We ran HSE06 on r2SCAN geometries on an O atom (bonded to 1 In, 2 Ga and 1 Zn; to 2 Ga and 1 Zn without the defect; 2.99 Å from the defect) at an O vacancy (charge 0; the missing O was bonded to 2 In and 1 Zn; nearest metals In at 1.6 Å, In at 1.7 Å, Zn at 2.2 Å, Ga at 3.2 Å and Zn at 3.3 Å) in low-density non-crystalline InGaZnO₄ (mass density 5.24 g/cm³) (remark: such values missed their lab check; a learned potential made the glass) and found that its quadrupole coupling C_Q of ¹⁷O is 3.30 MHz.

When an O atom (bonded to 1 In, 1 Ga and 2 Zn at 1.86 to 2.21 Å) in amorphous InGaZnO_x (In/Ga/Zn molar ratio 3/1/2) (defect-free quenched configuration #2) is calculated with DFT-r2SCAN (remark: such values missed their lab check; a learned potential made the glass), the quadrupole coupling C_Q of ¹⁷O is -3.10 MHz and the field-gradient asymmetry η is 0.80.